Simulation summary

Fe2CrTiTa4 in P4/mmm, no. 123, on the lattice of Ta4TiNbFe2 by PBEsol => net magnetization 0.08 Bohr magnetons per atom
ordered Hf1.5Ti0.5N in Amm2, no. 38, -1% biaxial strain in the (001) plane by r2SCAN => density of electronic states g(E) within roughly 0.2 eV on either side of the Fermi level 0.407 states/eV per atom, total energy per atom referenced to zero strain 4.528 meV/atom, mean in-plane normal stress in the tension-positive convention -4.973 GPa